Calculated properties

Within r2SCANh, Bi2CdGeO6 (space group Pc) is found to have a net magnetic moment of 0.00 μB/atom.
Within r2SCAN, Au2Al3Si (space group Pn-3m) is found to have a net magnetic moment of 0.00 μB/atom.
Te2O5 (space group P21) was studied in HSE06, where its net magnetic moment equals 0.00 μB/atom.
Within r2SCAN, SrY11Zn2S10 (space group P21/m) is found to have a net magnetic moment of 0.00 μB/atom.